DFT results

1. bare CoSi2(111), ending in a Si-Co-Si trilayer versus amorphous HfO2 with 6.7 OH per nm², initial uptake of MoO2Cl2 with no inhibitor, precursor at 10 Pa: transition-state theory on optB88-vdW//r²SCAN+rVV10 (no better than guessing on published processes) (remark: r2SCAN+rVV10 missed its lab check on sticking probabilities; first steps on ideal surfaces, not a film's selectivity; one patch of a glass that a learned potential made; this approach missed its lab check on selectivity; uptake on CoSi2(111) may be too high) log10 of the uptake rate on CoSi2(111) over that on HfO2 (250 °C) 0.0, log10 of the uptake rate on CoSi2(111) over that on HfO2 (400 °C) 0.0